{"formula": "SiH3Cl adsorbed on Si-terminated CoSi2(111) precovered with 2.7 Me-amd per nm²", "case": "1.49 nm² cell, Me-amd: N,N'-dimethylacetamidinate", "xc": "rev-vdW-DF2", "remark": "this method missed its lab check on clean surfaces; the layer has a lower arrangement that the search missed", "surface binding energy of the adsorbate, E_b (negative if bound) [eV]": -0.56}
{"formula": "N2O adsorbed on bare monoclinic HfO2(001)", "case": "coverage 0.95 per nm², intact", "xc": "RPBE-D3//r²SCAN+rVV10", "remark": "the surface is metastable, as it has a lower form", "adsorption energy, negative when adsorption is favourable [eV]": 0.06}
{"formula": "EtSH adsorbed on Si(111), with one F on each top Si atom", "case": "coverage 0.87 per nm², intact", "xc": "ωB97M-V//r²SCAN+rVV10", "remark": "not checked against measurements; an idealized termination", "adsorption energy, negative when adsorption is favourable [eV]": -0.33}
{"formula": "RuCl3 adsorbed on Ru/Si-terminated CsCl-type RuSi(110) precovered with 14.4 Si per nm²", "case": "0.97 nm² cell", "xc": "rev-vdW-DF2", "remark": "this method missed its lab check on clean surfaces; the surface itself rearranges; the layer rearranges into a higher form than its reference, and a lower one may exist; an adsorbed state may be short-lived", "surface binding energy of the adsorbate, E_b (negative if bound) [eV]": -5.36, "change in adsorption energy relative to the clean surface (positive = weaker binding) [eV]": -0.99}